With PBE+D3(BJ), we obtain for the (11-20) surface of rhombohedral Zn2SSe (R3m, no. 160) (slab thickness = 5.8 Å) an ionization potential of 5.8 eV.

Calculations on the (11-20) surface of trigonal ScInGaN3 (P3m1, no. 156) (slab thickness = 6.3 Å) with DFT-PBEsol yield an electron affinity of 4.6 eV.

With PET-OMat-S (machine-learned potential), we obtain for magnesium substituting for lithium in tetragonal Li6CoCl8 (I4/mmm, no. 139) (substituted fraction x = 1/12) a substitution energy of -0.1 eV.

Calculations on a freestanding sheet of monoclinic NbSnS2Se2 (Cm, no. 8) (1 monolayer) with rev-vdW-DF2 yield a calculated band gap of 0.0 eV.